Computed values

GdNi (Cmcm); PBE; largest atomic moment: 6.98 μB; magnetisation: 0.00 T; size of the spin polarisation at Fermi level: 0.0 %; lead of parallel spins over the best other order: -4 meV per magnetic atom; vs measured: saturation moment per atom = 3.7 μB (bulk magnetization)